Simulation summary

With MACE-MPA-0+D3(BJ) (machine-learned potential), we obtain for HfZr2TiSO7 (C2, no. 5) (remark: doubtful: the cell and its end members may not have kept one structure) an energy of mixing ΔE_mix (reference states: HfZr2TiO8 and HfZr2TiS8, both in space group C222) of 106.0 meV atom⁻¹.
With DFT-r2SCAN, we obtain for HfZr2TiS4O4 (C2, no. 5) (remark: doubtful: it includes the strain energy of another functional's geometry) an energy of mixing ΔE_mix (reference states: HfZr2TiO8 and HfZr2TiS8, both in space group C222) of 203.2 meV atom⁻¹.